| Formula | Symmetry | Functional | Result |
|---|---|---|---|
| monoclinic Gd2MoO6 | - | r²SCAN | lowest optical vibration at Γ 74 cm⁻¹ |
| hexagonal Rb13Ag2P5 | P6_3/mmc, hexagonal | r²SCAN+rVV10 | lowest optical vibration at Γ -5 cm⁻¹; highest vibration at Γ, without the longitudinal shift 312 cm⁻¹ |